Calculated properties

When Ba3Bi2Te2S4 (space group R-3m, no. 166) is calculated with r2SCAN+rVV10, the isochoric specific heat at 298 K is 0.219 J/(g K).